According to r2SCAN, for the best-conducting or the mean polarisation, trigonal Hf3Hg2B4 (space group P-3m1, No. 164) (wavelength: 1064, thickness: 10) (remark: above a zero of ε1 at 0.68 eV that is too damped to count) has an energy of the lowest plasmon for the best-conducting or the mean polarisation of 19.13 eV.